Relaxed structures from a DFT study of N on Se's site in Ge4Se3S (P-1)

They can include metastable forms and reference structures, such as a clean host or a free molecule. Learned potentials proposed many of the starting structures, and made any amorphous part.

A periodic cell (Ge72NS18Se53, atomic moments summing to 0.7 μB), relaxed in r2SCAN+rVV10:
144
Lattice="7.2487 8.5952 -10.8559 7.1351 8.7137 10.8612 10.3895 -8.62 10.8881" pbc="T T T"
S 5.503 6.392 -7.06
Se 7.827 9.333 -7.013
Ge 7.877 6.786 -6.713
Ge 10.344 9.731 -6.727
Ge 13.435 4.61 -4.097
Ge 7.541 4.657 -4.098
Ge 10.018 7.597 -4.121
Ge 12.306 10.407 -4.097
Se 10.073 5.036 -3.835
S 12.4 7.981 -3.777
Se 10.576 2.148 -1.633
Se 4.689 2.201 -1.636
Se 7.098 5.133 -1.605
Se 12.998 5.072 -1.606
Se 9.491 7.944 -1.644
Se 11.843 10.864 -1.612
Ge 8.043 1.836 -1.418
Ge 13.923 1.814 -1.407
Ge 2.164 1.87 -1.426
Ge 4.59 4.749 -1.362
Ge 12.852 7.615 -1.415
Ge 6.957 7.67 -1.398
Ge 11.718 13.404 -1.437
Ge 10.486 4.689 -1.343
Ge 9.35 10.48 -1.327
Ge 6.058 1.047 1.357
Ge 11.949 1.033 1.362
Ge 17.817 1.041 1.383
Ge 8.488 3.903 1.443
Ge 14.375 3.898 1.446
Ge 10.862 6.819 1.363
Ge 16.747 6.805 1.373
Ge 13.296 9.684 1.445
Ge 15.652 12.594 1.365
Se 3.554 0.684 1.642
Se 9.444 0.652 1.639
Se 14.242 6.435 1.649
Se 13.147 12.223 1.642
Se 15.316 0.67 1.676
Se 5.961 3.578 1.662
Se 11.85 3.569 1.661
Se 17.717 3.573 1.704
Se 8.359 6.441 1.651
Se 16.656 9.343 1.66
Se 10.769 9.352 1.663
Se 15.552 15.131 1.669
S 4.142 -2.227 3.803
S 10.021 -2.242 3.807
S 8.93 3.539 3.807
S 14.796 3.548 3.816
S 3.044 3.557 3.802
Se 5.389 6.489 3.849
S 7.86 9.32 3.818
S 13.734 9.322 3.809
Se 10.177 12.265 3.847
Se 6.47 0.702 3.855
Se 12.352 0.703 3.861
Se 11.269 6.485 3.858
Se 17.144 6.483 3.872
Se 16.063 12.262 3.863
Ge 6.524 -1.85 4.137
Ge 8.994 1.11 4.13
Ge 5.427 3.936 4.143
Ge 11.311 3.927 4.145
Ge 7.913 6.893 4.137
Ge 13.792 6.895 4.138
Ge 10.239 9.711 4.148
Ge 16.113 9.705 4.146
Ge 12.7 12.678 4.13
Ge 12.4 -1.851 4.162
Ge 14.877 1.129 4.177
Ge 17.17 3.923 4.199
Ge 8.678 -1.008 6.749
Ge 7.544 4.773 6.742
Ge 13.431 4.775 6.688
Ge 12.351 10.565 6.744
Ge 12.069 -3.963 6.775
Ge 14.548 -0.982 6.785
Ge 10.948 1.814 6.758
Ge 19.305 4.73 6.772
Ge 21.634 7.546 6.779
Ge 9.883 7.582 6.755
Ge 15.749 7.558 6.762
Ge 18.24 10.5 6.75
Se 8.714 -3.565 7.032
Se 14.59 -3.555 7.03
Se 7.58 2.217 7.038
Se 13.439 2.235 7.019
Se 18.28 7.94 7.042
Se 12.407 8.005 7.027
S 11.054 -0.61 7.089
Ge 16.653 1.985 7.068
Se 19.254 2.203 7.099
S 21.699 5.123 7.086
S 9.929 5.154 7.07
S 15.786 5.162 7.056
S 14.731 10.947 7.078
S 20.622 10.894 7.088
S 16.876 -0.498 7.165
N 16.122 2.479 8.852
Se 9.207 -6.435 9.24
Se 8.135 -0.66 9.232
Se 14.062 -0.62 9.237
Se 10.525 2.27 9.24
Se 18.78 5.017 9.226
Se 7.015 5.119 9.222
Se 12.899 5.123 9.186
Se 9.438 8.041 9.24
Se 11.636 -3.496 9.261
Se 15.321 8.007 9.253
Se 21.185 7.987 9.269
Ge 16.226 4.331 9.394
Ge 10.383 4.81 9.435
Ge 9.132 -3.892 9.529
Ge 11.531 -0.929 9.458
Ge 8.033 1.878 9.528
Ge 14.343 2.008 9.46
Ge 12.814 7.645 9.523
Ge 18.661 7.553 9.536
Ge 6.931 7.654 9.515
Ge 15.377 -1.804 12.234
Ge 14.292 3.975 12.183
Ge 20.169 3.971 12.232
Ge 12.989 -4.699 12.324
Ge 17.83 1.042 12.332
Ge 11.934 1.073 12.291
Ge 16.724 6.828 12.293
Ge 22.59 6.849 12.323
Ge 10.83 6.859 12.301
Se 12.87 -2.159 12.515
Se 15.303 0.732 12.521
Se 11.783 3.615 12.485
Se 17.666 3.577 12.501
Se 14.195 6.51 12.515
Se 20.068 6.505 12.541
S 12.37 0.716 14.663
Se 14.702 3.641 14.703
Ge 12.42 -1.71 15.003
Ge 14.75 1.094 15.006
Ge 17.218 4.046 14.994
Ge 11.343 4.06 14.976
Ge 16.875 1.928 17.62
Se 16.914 -0.628 17.907
S 19.255 2.319 17.958

A periodic cell (Ge72NS18Se53, charge -1), relaxed in r2SCAN+rVV10:
144
Lattice="7.2487 8.5952 -10.8559 7.1351 8.7137 10.8612 10.3895 -8.62 10.8881" pbc="T T T"
S 5.499 6.39 -7.042
Ge 7.879 6.79 -6.707
Ge 10.336 9.736 -6.704
Ge 7.552 4.648 -4.086
Ge 10.024 7.593 -4.093
Ge 12.318 10.402 -4.072
Se 10.087 5.031 -3.83
S 12.416 7.975 -3.771
Se 10.584 2.137 -1.618
Se 4.701 2.181 -1.614
Se 7.107 5.115 -1.602
Se 13.007 5.053 -1.606
Se 9.505 7.93 -1.615
Se 11.874 10.847 -1.587
Ge 8.055 1.808 -1.402
Ge 13.928 1.807 -1.399
Ge 2.175 1.851 -1.415
Ge 4.596 4.733 -1.352
Ge 12.855 7.603 -1.405
Ge 6.961 7.658 -1.409
Ge 11.735 13.398 -1.425
Ge 10.491 4.677 -1.333
Ge 9.363 10.47 -1.335
Ge 6.052 1.044 1.372
Ge 11.938 1.03 1.364
Ge 17.807 1.043 1.408
Ge 8.493 3.905 1.448
Ge 10.861 6.818 1.367
Ge 16.743 6.816 1.368
Ge 15.65 12.601 1.377
Ge 14.382 3.9 1.457
Ge 13.297 9.689 1.454
Se 9.424 0.664 1.649
Se 3.542 0.685 1.657
Se 15.297 0.675 1.69
Se 5.967 3.58 1.658
Se 11.852 3.569 1.652
Se 17.722 3.579 1.695
Se 14.231 6.447 1.654
Se 8.35 6.452 1.653
Se 10.77 9.353 1.662
Se 16.657 9.355 1.652
Se 13.14 12.233 1.656
Se 15.558 15.135 1.665
S 10.011 -2.25 3.812
S 4.137 -2.223 3.824
S 8.933 3.536 3.816
S 3.046 3.564 3.819
S 14.789 3.561 3.828
S 7.859 9.315 3.823
S 13.738 9.321 3.82
Se 6.463 0.701 3.874
Se 12.326 0.695 3.864
Se 18.202 0.718 3.91
Se 5.386 6.485 3.856
Se 11.264 6.473 3.869
Se 17.143 6.492 3.869
Se 10.172 12.256 3.858
Se 16.063 12.255 3.876
Ge 6.523 -1.849 4.147
Ge 8.994 1.11 4.147
Ge 5.435 3.932 4.146
Ge 11.322 3.916 4.145
Ge 7.911 6.891 4.148
Ge 16.125 9.698 4.146
Ge 12.7 12.68 4.148
Ge 12.395 -1.854 4.153
Ge 14.851 1.14 4.213
Ge 17.173 3.934 4.205
Ge 13.793 6.892 4.151
Ge 19.668 6.892 4.154
Ge 10.242 9.704 4.15
Ge 13.451 4.756 6.706
Ge 6.198 -3.994 6.76
Ge 12.081 -3.981 6.775
Ge 8.685 -1.012 6.771
Ge 14.568 -1 6.799
Ge 10.979 1.801 6.767
Ge 19.334 4.713 6.788
Ge 7.555 4.769 6.76
Ge 15.763 7.535 6.762
Ge 21.654 7.533 6.78
Ge 9.894 7.567 6.754
Ge 18.251 10.49 6.76
Ge 12.359 10.552 6.762
Se 8.727 -3.57 7.035
Se 14.608 -3.579 7.032
Se 7.601 2.217 7.037
Se 13.475 2.213 6.971
S 15.811 5.144 7.044
Se 18.299 7.934 7.034
Se 12.418 7.997 7.022
S 11.071 -0.625 7.093
Ge 16.643 1.998 7.075
Se 19.291 2.19 7.093
S 9.946 5.143 7.073
S 21.74 5.112 7.09
S 14.744 10.934 7.095
S 20.637 10.887 7.091
S 16.903 -0.533 7.163
N 16.165 2.442 8.889
Se 18.805 5.003 9.249
Se 7.033 5.108 9.247
Se 12.918 5.101 9.221
Se 9.457 8.019 9.245
Se 9.212 -6.449 9.257
Se 11.65 -3.515 9.262
Se 8.138 -0.667 9.251
Se 14.087 -0.644 9.257
Se 10.562 2.247 9.254
Se 15.334 7.982 9.252
Se 21.196 7.974 9.268
Ge 16.249 4.299 9.413
Ge 10.406 4.789 9.442
Ge 9.138 -3.904 9.537
Ge 11.556 -0.942 9.463
Ge 8.055 1.875 9.535
Ge 14.364 1.998 9.454
Ge 18.667 7.537 9.536
Ge 6.946 7.642 9.527
Ge 12.827 7.623 9.521
Ge 15.375 -1.799 12.232
Ge 14.286 3.984 12.201
Ge 20.169 3.972 12.234
Ge 12.992 -4.701 12.334
Ge 17.832 1.037 12.331
Ge 11.937 1.082 12.294
Ge 16.712 6.832 12.298
Ge 10.834 6.859 12.313
Ge 22.592 6.857 12.334
Se 12.862 -2.154 12.515
Se 15.302 0.74 12.504
Se 11.771 3.625 12.498
Se 17.657 3.581 12.497
Se 14.187 6.519 12.516
Se 20.068 6.506 12.524
S 12.374 0.722 14.67
Se 14.695 3.634 14.727
Ge 14.758 1.089 14.997
Ge 17.215 4.042 14.995
Ge 11.342 4.066 14.994
Ge 16.879 1.921 17.63
Se 16.935 -0.633 17.91
S 19.263 2.303 17.963

A periodic cell (Ge32NS8Se23, charge +1), relaxed in HSE06 with forces of up to 0.11 eV/Å left:
64
Lattice="-11.7588 0.0165 -0.0215 3.5389 -2.9523 -10.8487 -3.7098 -11.5476 0.0072" pbc="T T T"
Ge -11.734 -13.428 -9.634
Ge -5.843 -13.435 -9.54
Ge -9.311 -10.573 -9.48
Ge -3.442 -10.573 -9.471
Ge -6.928 -7.675 -9.543
Ge -1.054 -7.674 -9.537
Ge 1.387 -4.812 -9.468
Ge -4.477 -4.812 -9.423
Se -8.331 -13.828 -9.201
Se -2.451 -13.823 -9.215
Se -5.957 -10.915 -9.232
Se -0.071 -10.934 -9.207
Se -9.429 -8.036 -9.233
Se -3.552 -8.039 -9.221
Se -6.991 -5.153 -9.22
Se -1.125 -5.153 -9.201
S -8.873 -10.938 -7.114
S -2.977 -10.941 -7.104
S -9.918 -5.175 -7.128
S -4.028 -5.165 -7.073
Se -7.61 -2.24 -7.148
Se -6.529 -7.993 -7.045
Se -0.649 -8.045 -7.034
Se -1.7 -2.211 -7.038
Ge -6.493 -10.536 -6.755
Ge -7.554 -4.753 -6.756
Ge -8.839 -13.332 -6.737
Ge -2.887 -13.336 -6.719
Ge -12.37 -10.569 -6.737
Ge -9.887 -7.582 -6.745
Ge -4.003 -7.574 -6.732
Ge -1.651 -4.754 -6.718
Ge -4.37 -9.704 -4.199
Ge -7.928 -6.921 -4.168
Ge -5.424 -3.958 -4.157
Ge -3.163 -1.146 -4.163
Ge -10.294 -9.714 -4.118
Ge -2.028 -6.91 -4.136
Ge 0.428 -3.927 -4.089
Ge -12.901 -12.511 -3.776
Se -10.366 -12.241 -3.761
Se -4.399 -12.214 -3.783
S -7.91 -9.318 -3.785
Se -11.276 -6.464 -3.818
Se -5.407 -6.49 -3.83
S -3.055 -3.534 -3.762
S -2.055 -9.279 -3.696
S -9.016 -3.371 -3.683
N -13.518 -11.948 -2.059
Se -10.814 -9.395 -1.668
Se -4.951 -9.325 -1.737
Se -8.401 -6.426 -1.683
Se -2.501 -6.411 -1.67
Se -5.971 -3.569 -1.685
Se -11.813 -3.517 -1.669
Se -3.615 -0.655 -1.681
Ge -13.316 -10.142 -1.451
Ge -7.458 -9.674 -1.426
Ge -8.479 -3.921 -1.355
Ge -2.583 -3.872 -1.397
Ge 0.207 -0.943 -1.406
Ge -10.909 -6.859 -1.317
Ge -4.988 -6.814 -1.341
Ge -6.079 -1.058 -1.3

A periodic cell (Ge32NS8Se23, net moment 1 μB), relaxed in HSE06:
64
Lattice="-11.7588 0.0165 -0.0215 3.5389 -2.9523 -10.8487 -3.7098 -11.5476 0.0072" pbc="T T T"
Ge -11.748 -13.426 -9.593
Ge -5.858 -13.435 -9.534
Ge -9.322 -10.577 -9.479
Ge -3.438 -10.574 -9.458
Ge -6.943 -7.668 -9.55
Ge -1.067 -7.665 -9.532
Ge 1.375 -4.798 -9.463
Ge -4.476 -4.819 -9.424
Se -8.352 -13.834 -9.224
Se -2.48 -13.818 -9.208
Se -5.958 -10.907 -9.236
Se -0.08 -10.919 -9.207
Se -9.442 -8.042 -9.24
Se -3.566 -8.039 -9.222
Se -6.996 -5.138 -9.248
Se -1.141 -5.139 -9.212
S -8.88 -10.928 -7.107
S -2.994 -10.926 -7.089
S -9.927 -5.155 -7.119
S -4.044 -5.155 -7.065
Se -7.621 -2.226 -7.101
Se -6.532 -7.992 -7.049
Se -0.647 -8.017 -7.032
Se -1.726 -2.213 -7.035
Ge -6.498 -10.538 -6.754
Ge -7.556 -4.751 -6.774
Ge -8.837 -13.329 -6.747
Ge -2.914 -13.327 -6.705
Ge -0.618 -10.561 -6.714
Ge -9.885 -7.563 -6.749
Ge -4.009 -7.565 -6.726
Ge -1.662 -4.754 -6.723
Ge -4.369 -9.718 -4.176
Ge -7.918 -6.923 -4.154
Ge -10.269 -9.722 -4.118
Ge -2.029 -6.935 -4.131
Ge -5.424 -3.952 -4.138
Ge -11.316 -3.939 -4.105
Ge -3.159 -1.151 -4.139
Ge -12.903 -12.513 -3.795
Se -10.334 -12.249 -3.783
Se -4.38 -12.244 -3.83
S -7.877 -9.325 -3.8
S -2.027 -9.316 -3.757
Se -11.267 -6.502 -3.842
Se -5.395 -6.491 -3.836
S -3.045 -3.549 -3.767
S -8.993 -3.411 -3.706
N -13.476 -11.985 -2.055
Se -10.787 -9.422 -1.664
Se -4.923 -9.345 -1.699
Se -8.38 -6.431 -1.667
Se -2.475 -6.428 -1.657
Se -5.963 -3.585 -1.664
Se -11.791 -3.541 -1.661
Se -3.603 -0.658 -1.658
Ge -13.317 -10.161 -1.476
Ge -7.441 -9.672 -1.436
Ge -8.486 -3.915 -1.383
Ge -2.56 -3.886 -1.402
Ge 0.231 -0.948 -1.423
Ge -10.893 -6.882 -1.344
Ge -4.967 -6.829 -1.346
Ge -6.076 -1.057 -1.326

A periodic cell (Ge32NS8Se23, charge -1), relaxed in HSE06:
64
Lattice="-11.7588 0.0165 -0.0215 3.5389 -2.9523 -10.8487 -3.7098 -11.5476 0.0072" pbc="T T T"
Ge -11.764 -13.417 -9.574
Ge -6.94 -7.667 -9.554
Ge -5.873 -13.445 -9.542
Ge -9.34 -10.566 -9.466
Ge -1.067 -7.653 -9.538
Ge 1.358 -4.77 -9.452
Ge -3.446 -10.567 -9.44
Ge -4.489 -4.814 -9.423
Se -7.013 -5.137 -9.254
Se -8.371 -13.827 -9.234
Se -2.495 -13.795 -9.187
Se -5.969 -10.916 -9.228
Se -0.097 -10.911 -9.201
Se -9.437 -8.028 -9.24
Se -3.562 -8.028 -9.218
Se -1.159 -5.129 -9.222
S -8.878 -10.929 -7.1
S -2.999 -10.914 -7.076
S -4.052 -5.159 -7.061
S -9.925 -5.143 -7.112
Se -7.641 -2.202 -7.073
Se -6.541 -7.984 -7.045
Se -0.654 -7.983 -7.033
Se -1.765 -2.21 -7.044
Ge -7.556 -4.728 -6.768
Ge -8.846 -13.332 -6.735
Ge -2.957 -13.315 -6.662
Ge -6.497 -10.531 -6.744
Ge -0.621 -10.529 -6.693
Ge -4.018 -7.568 -6.716
Ge -9.893 -7.55 -6.742
Ge -1.671 -4.746 -6.727
Ge -4.368 -9.732 -4.161
Ge -10.249 -9.742 -4.104
Ge -2.018 -6.963 -4.128
Ge -7.915 -6.915 -4.121
Ge -11.281 -3.961 -4.092
Ge -5.43 -3.944 -4.1
Ge -3.158 -1.143 -4.101
Se -4.369 -12.268 -3.899
Se -11.251 -6.533 -3.855
Ge -12.934 -12.481 -3.822
Se -10.293 -12.26 -3.78
S -7.854 -9.321 -3.792
S -2.008 -9.347 -3.834
Se -5.388 -6.491 -3.839
S -3.045 -3.547 -3.764
S -8.961 -3.455 -3.712
N -13.423 -12.027 -2.027
Se -4.881 -9.359 -1.654
Se -11.775 -3.57 -1.651
Se -10.761 -9.44 -1.65
Se -8.372 -6.455 -1.632
Se -2.451 -6.451 -1.64
Se -5.957 -3.586 -1.633
Se -3.579 -0.664 -1.619
Ge -13.316 -10.185 -1.492
Ge -7.408 -9.677 -1.431
Ge -10.887 -6.905 -1.359
Ge -8.495 -3.923 -1.411
Ge -2.541 -3.906 -1.406
Ge 0.259 -0.95 -1.44
Ge -4.943 -6.842 -1.344
Ge -6.067 -1.046 -1.336

A periodic cell (Ge32NS8Se23, net moment 1 μB), relaxed in HSE06 with forces of up to 0.18 eV/Å left:
64
Lattice="-11.7588 0.0165 -0.0215 3.5389 -2.9523 -10.8487 -3.7098 -11.5476 0.0072" pbc="T T T"
Ge -11.755 -13.423 -9.57
Ge -5.867 -13.428 -9.527
Ge -9.332 -10.565 -9.477
Ge -3.446 -10.569 -9.456
Ge -6.947 -7.663 -9.547
Ge -1.073 -7.663 -9.531
Ge 1.365 -4.789 -9.462
Ge -4.484 -4.808 -9.418
Se -7.005 -5.131 -9.256
Se -8.366 -13.823 -9.235
Se -2.498 -13.806 -9.222
Se -5.97 -10.902 -9.237
Se -0.091 -10.909 -9.215
Se -9.449 -8.026 -9.246
Se -3.575 -8.03 -9.231
Se -1.153 -5.134 -9.224
S -8.889 -10.924 -7.108
S -3.003 -10.922 -7.095
S -4.051 -5.152 -7.06
S -9.931 -5.143 -7.12
Se -7.633 -2.209 -7.073
Se -6.538 -7.982 -7.044
Se -0.655 -8.001 -7.029
Se -1.742 -2.209 -7.027
Ge -8.842 -13.325 -6.758
Ge -6.506 -10.531 -6.757
Ge -9.89 -7.551 -6.756
Ge -7.561 -4.738 -6.782
Ge -2.923 -13.329 -6.729
Ge -0.621 -10.55 -6.73
Ge -4.012 -7.566 -6.731
Ge -1.669 -4.753 -6.733
Ge -4.351 -9.739 -4.172
Ge -7.912 -6.924 -4.172
Ge -3.113 -1.179 -4.164
Ge -10.294 -9.688 -4.102
Ge -2.027 -6.955 -4.125
Ge -5.403 -3.97 -4.144
Ge 0.408 -3.943 -4.063
Se -5.387 -6.506 -3.852
Se -4.331 -12.274 -3.832
Se -10.344 -12.238 -3.782
S -7.894 -9.325 -3.814
S -2.001 -9.349 -3.764
Se -11.264 -6.496 -3.846
S -3.02 -3.573 -3.776
S -9 -3.393 -3.695
Ge -9.132 -1.012 -3.692
N -13.461 -11.993 -2.018
Se -4.918 -9.36 -1.695
Se -8.376 -6.423 -1.677
Se -5.943 -3.591 -1.664
Se -3.594 -0.665 -1.682
Se -10.788 -9.412 -1.646
Se -2.47 -6.455 -1.644
Se -11.786 -3.556 -1.635
Ge -13.325 -10.13 -1.467
Ge -7.441 -9.677 -1.452
Ge -4.968 -6.841 -1.353
Ge -8.461 -3.919 -1.352
Ge -2.561 -3.91 -1.401
Ge 0.219 -0.957 -1.401
Ge -10.892 -6.867 -1.347
Ge -6.056 -1.07 -1.306

A periodic cell (Ge32NS8Se23, charge +1), relaxed in DD-RSH-CAM:
64
Lattice="-11.7588 0.0165 -0.0215 3.5389 -2.9523 -10.8487 -3.7098 -11.5476 0.0072" pbc="T T T"
Ge -11.737 -13.427 -9.65
Ge -6.934 -7.67 -9.551
Ge -5.846 -13.43 -9.546
Ge -9.307 -10.582 -9.487
Ge -3.434 -10.579 -9.475
Ge -1.06 -7.675 -9.545
Ge 1.393 -4.817 -9.471
Ge -4.466 -4.821 -9.426
Se -8.336 -13.836 -9.202
Se -2.456 -13.828 -9.213
Se -5.955 -10.902 -9.233
Se -0.068 -10.931 -9.206
Se -9.436 -8.045 -9.231
Se -3.562 -8.043 -9.22
Se -6.983 -5.144 -9.227
Se -1.124 -5.147 -9.202
Se -7.607 -2.242 -7.154
S -8.881 -10.929 -7.108
S -2.983 -10.939 -7.094
S -9.925 -5.171 -7.12
S -4.033 -5.159 -7.064
Se -6.528 -7.997 -7.046
Se -0.647 -8.044 -7.031
Se -1.699 -2.211 -7.034
Ge -7.558 -4.758 -6.752
Ge -8.837 -13.325 -6.73
Ge -2.884 -13.333 -6.704
Ge -12.374 -10.57 -6.728
Ge -6.498 -10.543 -6.742
Ge -9.884 -7.578 -6.735
Ge -4 -7.568 -6.718
Ge -1.653 -4.755 -6.707
Ge -4.367 -9.704 -4.205
Ge -7.929 -6.926 -4.18
Ge -5.423 -3.955 -4.171
Ge -3.165 -1.15 -4.172
Ge -10.29 -9.711 -4.13
Ge -2.03 -6.91 -4.149
Ge 0.432 -3.927 -4.098
Ge -12.908 -12.506 -3.776
Se -10.37 -12.239 -3.762
Se -4.4 -12.219 -3.788
S -7.906 -9.323 -3.793
Se -11.276 -6.469 -3.822
Se -5.407 -6.488 -3.826
S -3.052 -3.539 -3.766
S -2.048 -9.278 -3.699
S -9.012 -3.364 -3.683
N -13.521 -11.946 -2.06
Se -10.818 -9.401 -1.669
Se -4.952 -9.328 -1.735
Se -8.393 -6.421 -1.683
Se -2.498 -6.41 -1.671
Se -5.97 -3.582 -1.685
Se -11.809 -3.515 -1.668
Se -3.613 -0.651 -1.679
Ge -13.318 -10.149 -1.455
Ge -7.462 -9.668 -1.422
Ge -2.585 -3.868 -1.391
Ge 0.214 -0.943 -1.404
Ge -10.906 -6.858 -1.308
Ge -4.986 -6.817 -1.33
Ge -8.482 -3.915 -1.346
Ge -6.075 -1.064 -1.293

A periodic cell (Ge32NS8Se23, net moment 1 μB), relaxed in DD-RSH-CAM:
64
Lattice="-11.7588 0.0165 -0.0215 3.5389 -2.9523 -10.8487 -3.7098 -11.5476 0.0072" pbc="T T T"
Ge -11.746 -13.428 -9.609
Ge -6.943 -7.668 -9.56
Ge -5.858 -13.437 -9.544
Ge -9.32 -10.58 -9.482
Ge -3.435 -10.576 -9.46
Ge -1.067 -7.665 -9.543
Ge 1.377 -4.801 -9.465
Ge -4.472 -4.822 -9.427
Se -6.996 -5.135 -9.252
Se -8.356 -13.835 -9.226
Se -2.479 -13.818 -9.207
Se -5.96 -10.906 -9.236
Se -0.08 -10.919 -9.208
Se -9.444 -8.042 -9.238
Se -3.568 -8.038 -9.222
Se -1.142 -5.137 -9.213
S -8.881 -10.927 -7.102
S -2.993 -10.926 -7.083
S -9.926 -5.154 -7.113
S -4.044 -5.155 -7.059
Se -7.625 -2.226 -7.103
Se -6.535 -7.99 -7.049
Se -0.649 -8.017 -7.032
Se -1.729 -2.21 -7.035
Ge -7.555 -4.75 -6.764
Ge -8.839 -13.329 -6.737
Ge -2.912 -13.327 -6.691
Ge -12.375 -10.546 -6.723
Ge -6.498 -10.539 -6.743
Ge -9.885 -7.562 -6.737
Ge -4.008 -7.565 -6.714
Ge -1.663 -4.753 -6.711
Ge -4.368 -9.719 -4.186
Ge -7.919 -6.924 -4.165
Ge -10.268 -9.723 -4.128
Ge -2.028 -6.934 -4.143
Ge -5.423 -3.953 -4.149
Ge -11.312 -3.938 -4.115
Ge -3.163 -1.152 -4.148
Ge -12.912 -12.505 -3.797
Se -10.336 -12.252 -3.782
Se -4.382 -12.248 -3.835
S -7.877 -9.326 -3.805
S -2.024 -9.314 -3.763
Se -11.263 -6.503 -3.844
Se -5.392 -6.494 -3.837
S -3.044 -3.55 -3.773
S -8.991 -3.404 -3.706
N -13.476 -11.984 -2.052
Se -10.787 -9.424 -1.663
Se -4.922 -9.346 -1.698
Se -8.379 -6.433 -1.666
Se -2.474 -6.427 -1.658
Se -5.961 -3.589 -1.665
Se -11.79 -3.541 -1.662
Se -3.6 -0.658 -1.655
Ge -13.317 -10.164 -1.479
Ge -7.444 -9.67 -1.433
Ge -8.487 -3.915 -1.379
Ge -2.564 -3.882 -1.399
Ge 0.235 -0.949 -1.421
Ge -10.893 -6.882 -1.333
Ge -4.967 -6.829 -1.334
Ge -6.075 -1.058 -1.316

A periodic cell (Ge32NS8Se23, charge -1), relaxed in DD-RSH-CAM:
64
Lattice="-11.7588 0.0165 -0.0215 3.5389 -2.9523 -10.8487 -3.7098 -11.5476 0.0072" pbc="T T T"
Ge -11.764 -13.416 -9.585
Ge -5.877 -13.44 -9.551
Ge -6.948 -7.664 -9.563
Ge -9.331 -10.576 -9.472
Ge -1.072 -7.65 -9.547
Ge 1.367 -4.779 -9.457
Ge -3.437 -10.576 -9.444
Ge -4.48 -4.823 -9.425
Se -7.008 -5.129 -9.261
Se -8.376 -13.836 -9.235
Se -2.5 -13.804 -9.186
Se -5.964 -10.906 -9.229
Se -0.091 -10.903 -9.203
Se -9.447 -8.038 -9.236
Se -3.571 -8.036 -9.216
Se -1.156 -5.121 -9.223
S -8.885 -10.921 -7.091
S -3.006 -10.908 -7.066
S -4.056 -5.153 -7.051
S -9.931 -5.137 -7.103
Se -7.64 -2.206 -7.072
Se -6.538 -7.986 -7.046
Se -0.651 -7.985 -7.035
Se -1.764 -2.213 -7.045
Ge -7.559 -4.734 -6.762
Ge -8.845 -13.326 -6.729
Ge -6.501 -10.535 -6.735
Ge -0.626 -10.535 -6.682
Ge -4.015 -7.561 -6.704
Ge -9.889 -7.543 -6.73
Ge -1.674 -4.75 -6.717
Ge -2.952 -13.31 -6.649
Ge -4.364 -9.731 -4.169
Ge -10.244 -9.741 -4.113
Ge -2.019 -6.962 -4.139
Ge -7.914 -6.921 -4.131
Ge -11.282 -3.962 -4.102
Ge -5.43 -3.942 -4.112
Ge -3.162 -1.147 -4.112
Se -4.369 -12.273 -3.902
Se -11.248 -6.538 -3.858
Ge -12.939 -12.477 -3.816
Se -10.296 -12.261 -3.784
S -7.849 -9.328 -3.801
S -2 -9.347 -3.843
Se -5.385 -6.492 -3.839
S -3.044 -3.55 -3.771
S -8.961 -3.45 -3.715
N -13.426 -12.022 -2.025
Se -4.883 -9.365 -1.652
Se -10.765 -9.444 -1.65
Se -8.37 -6.446 -1.634
Se -2.451 -6.449 -1.642
Se -11.77 -3.566 -1.649
Se -5.955 -3.593 -1.632
Se -3.576 -0.659 -1.62
Ge -13.321 -10.185 -1.495
Ge -7.415 -9.669 -1.426
Ge -8.497 -3.915 -1.404
Ge -2.541 -3.9 -1.403
Ge 0.263 -0.946 -1.437
Ge -10.887 -6.904 -1.348
Ge -4.944 -6.844 -1.332
Ge -6.065 -1.048 -1.328

A periodic cell (Ge32NS8Se23, net moment 1 μB), relaxed in DD-RSH-CAM with forces of up to 0.23 eV/Å left:
64
Lattice="-11.7588 0.0165 -0.0215 3.5389 -2.9523 -10.8487 -3.7098 -11.5476 0.0072" pbc="T T T"
Ge -11.75 -13.426 -9.592
Ge -6.946 -7.662 -9.56
Ge -5.866 -13.428 -9.54
Ge -9.331 -10.568 -9.481
Ge -3.445 -10.575 -9.458
Ge -1.073 -7.663 -9.543
Ge 1.367 -4.792 -9.466
Ge -4.48 -4.814 -9.418
Se -7.006 -5.13 -9.261
Se -8.364 -13.824 -9.234
Se -2.492 -13.808 -9.215
Se -5.974 -10.899 -9.239
Se -0.093 -10.911 -9.215
Se -9.448 -8.025 -9.242
Se -3.575 -8.032 -9.229
Se -1.156 -5.131 -9.227
S -8.89 -10.922 -7.103
S -3.001 -10.921 -7.087
S -9.932 -5.144 -7.115
S -4.049 -5.15 -7.052
Se -7.637 -2.212 -7.082
Se -6.545 -7.98 -7.044
Se -0.662 -8.003 -7.028
Se -1.744 -2.207 -7.027
Ge -7.561 -4.74 -6.774
Ge -8.846 -13.323 -6.745
Ge -2.918 -13.326 -6.707
Ge -0.622 -10.557 -6.713
Ge -6.507 -10.532 -6.746
Ge -9.896 -7.551 -6.742
Ge -4.015 -7.564 -6.717
Ge -1.666 -4.752 -6.721
Ge -4.35 -9.737 -4.188
Ge -7.914 -6.927 -4.181
Ge -5.402 -3.969 -4.152
Ge -3.125 -1.178 -4.174
Ge -10.289 -9.7 -4.107
Ge -2.028 -6.948 -4.138
Ge -11.336 -3.923 -4.089
Se -5.386 -6.51 -3.851
Se -4.341 -12.274 -3.837
Se -10.35 -12.246 -3.775
S -7.889 -9.327 -3.819
S -1.999 -9.34 -3.775
Se -11.26 -6.5 -3.846
S -3.016 -3.573 -3.78
Ge -12.873 -12.534 -3.714
S -8.995 -3.379 -3.686
N -13.467 -11.988 -2.027
Se -4.917 -9.365 -1.699
Se -8.372 -6.428 -1.675
Se -5.939 -3.597 -1.661
Se -3.588 -0.665 -1.68
Se -10.789 -9.416 -1.642
Se -2.47 -6.449 -1.645
Se -11.785 -3.554 -1.631
Ge -13.324 -10.144 -1.477
Ge -7.444 -9.675 -1.447
Ge -2.565 -3.903 -1.395
Ge 0.233 -0.955 -1.406
Ge -10.891 -6.868 -1.335
Ge -4.967 -6.844 -1.341
Ge -8.46 -3.92 -1.344
Ge -6.05 -1.07 -1.295
